First-principles data

At the rigid-ion Morse (force field) level, MgZn₅O₆ (R3) shows a bulk modulus K of 145 GPa. According to PET-OMAD-S+D3(BJ) (machine-learned potential), ZnGeN₂ (zinc germanium nitride) (R3m) has a bulk modulus K of 167 GPa. According to MACE-MPA-0 (machine-learned potential), HfZrSi₂Se₈ (I4̄m2) has a bulk modulus K of 50 GPa. At the PBEsol+D3 level, zincblende tin carbide shows a bulk modulus K of 141 GPa. According to DFT (PBEsol), rocksalt tin arsenide (Fm3̄m) has a bulk modulus K of 71 GPa. According to PBE+D3(BJ), ZnSnO₂ (Pm) has a bulk modulus K of 47 GPa. At the PET-MAD-S 1.6 (machine-learned potential) level, ThVB₄ (Cmmm) shows a bulk modulus K of 183 GPa. At the PET-OMAD-S (machine-learned potential) level, Li2AgBi (Pm-3m) shows a bulk modulus K of 42 GPa.